First-principles data

Formula & System & Functional & Mean Be–O distance (defect Be to 3 O neighbours) [angstrom] & Total spin magnetic moment [Bohr magnetons] \\
\hline
α-Al₂O₃ & Be_Al, charge state -1, C3 symmetry & r2SCAN & 1.626 & 0 \\